We ran r2SCAN + T-matrix on a substitutional Y impurity at the C site (YC) in 4H-SiC (4H structure, yttrium relaxes away from the quasi-cubic carbon site, net charge +2, 1 electron unpaired) (remark: not checked against measurements; the defect's scattering is probably a little low; a charged defect's resonance can depend on the cell's size; leaves out scattering by the defect's spin or reorientation) and found that its lowest phonon resonance frequency (sharp or broad resonance) in the scattering phase shifts is 2.8 THz. We ran PBEsol (partly with r2SCAN force constants) + T-matrix on Be on C's site in C [Fd-3m] (charge +1, 3 unpaired electrons) (remark: not checked against measurements; leaves out scattering by the defect's spin or reorientation; from a small supercell, whose images affect the defect strongly) and found that its lowest phonon resonance frequency (sharp or broad resonance) in the scattering phase shifts is 28 THz. We ran HSE06 (partly with r2SCAN force constants) + T-matrix on Cr on Ge's site in diamond-cubic Ge [Fd-3m] (charge -1, 3 unpaired electrons) (remark: not checked against measurements; leaves out scattering by the defect's spin or reorientation; from a small supercell, whose images affect the defect strongly) and found that its lowest phonon resonance frequency (sharp or broad resonance) in the scattering phase shifts is 0.83 THz. When an Ag interstitial (Ag_{i}) in Si-I (in the q = +1 charge state) is calculated with HSE06 (partly with r2SCAN force constants) + T-matrix (remark: not checked against measurements), the lowest phonon resonance frequency (sharp or broad resonance) in the scattering phase shifts is 2.1 THz.